DFT results

Crystal; Symmetry; Method; Result
AlCrSe3; P21/m; r2SCAN+rVV10; "V_zz(Al) 2.16 ×10²¹ V/m²; aluminum electric field gradient (EFG) asymmetry parameter 0.72; magnitude of C_Q(Al) 7.65 MHz; maximum aluminum nuclear quadrupole resonance (NQR) frequency 2.12 MHz; V_zz(Cr) 2.58 ×10²¹ V/m²; chromium electric field gradient (EFG) asymmetry parameter 0.31"
LaRh3P; I4mm; r2SCAN; "V_zz(La) 0.44 ×10²¹ V/m²; lanthanum electric field gradient (EFG) asymmetry parameter 0.00; magnitude of C_Q(La) 2.19 MHz; maximum lanthanum nuclear quadrupole resonance (NQR) frequency 0.470 MHz; V_zz(P) -3.94 ×10²¹ V/m²; phosphorus electric field gradient (EFG) asymmetry parameter 0.00"
YPt6Al; P4/mmm; r2SCAN; "V_zz(Y) 0.75 ×10²¹ V/m²; yttrium electric field gradient (EFG) asymmetry parameter 0.00; V_zz(Al) -0.47 ×10²¹ V/m²; aluminum electric field gradient (EFG) asymmetry parameter 0.00; magnitude of C_Q(Al) 1.67 MHz; maximum aluminum nuclear quadrupole resonance (NQR) frequency 0.502 MHz"
C17H15N3O4S; P-1; r2SCAN+rVV10; "V_zz(S) 8.12 ×10²¹ V/m²; sulfur electric field gradient (EFG) asymmetry parameter 0.12; magnitude of C_Q(S) 13.6 MHz; maximum sulfur nuclear quadrupole resonance (NQR) frequency 6.83 MHz"